First-principles data

monoclinic Pt₂GeSi₂ (100) surface (#11), 11.9 Å film | rev-vdW-DF2 (remark: doubtful: it includes the strain energy of another functional's geometry) | surface energy 1.14 J/m2
orthorhombic Ga₄AuIr₃Sr₂ (#21), lead replacing gallium (site 1 of 3), 1 in 12 | r²SCAN | density of states within about 0.4 eV of the Fermi level 0.453 states/eV per atom
AlAuClBr₃, selenium replacing bromine (site 2 of 3) in a sheet, 1 in 18 | PBEsol (remark: doubtful) | ionization energy 6.44 eV
tetragonal Sn₂Pb₃SeTe₄ (100) surface (#139), 4.5 Å film | MACE-MPA-0 (machine-learned potential) | surface energy 0.13 J/m2